First-principles data

With PBEsol ΔSCF on r2SCAN+rVV10 geometries, we obtain for a Zr atom (bonded to 4 N, and to O of the surface) of intact adsorbed Zr(NMe2)4 on OH-terminated amorphous Al2O3 (7.2 OH nm⁻²) (coverage = 0.45/nm2) (remark: its lab check passed, but had no case like this; one small patch, and a learned potential made the glass; the surface is metastable, as it has a lower form; its calibration, in a metal, may not carry over; at best metastable, as a reacted form is lower; less sure for a transition metal in a compound) a core-level Zr 3d5/2 binding energy (from the vacuum level of the adsorbate-free surface, calibrated to one measured line) of 185.52 eV. With HSE06 ΔSCF on r2SCAN+rVV10 geometries, we obtain for a surface Zr atom (bonded to 6 O, and to N of the adsorbate; 1.4 Å below the adsorbate-free surface's top heavy atom) beside intact adsorbed Zr(NMe2)4 on monoclinic ZrO2(-111) hydroxylated to 4.5 bridged OH groups/nm² (coverage = 0.75/nm2) (remark: its lab check passed, but had no case like this; its calibration, in a metal, may not carry over; a bond of the surface opens; less sure for a transition metal in a compound) a core-level Zr 3d5/2 binding energy (from the vacuum level of the adsorbate-free surface, calibrated to one measured line) of 186.05 eV.